DFT results

compound; case; functional; Nb–I distance (bond broken in the reaction) [Å]; Nb-I MBO (bond broken on reaction); Al–C distance (bond broken in the reaction) [Å]; Al-C MBO (bond broken on reaction); Nb–C distance (bond formed in the reaction) [Å]; Mayer bond order for the niobium–carbon bond established in the course of the reaction
saddle point for the gas-phase NbI₅ + Al(C₂H₅)₃ → Nb(C₂H₅)I₄ + Al(C₂H₅)₂I ligand-exchange reaction; singlet channel, step 1 out of 2; ωB97X-D3(BJ); 2.66; 1.17; 1.98; 1.00; 3.63; 0.05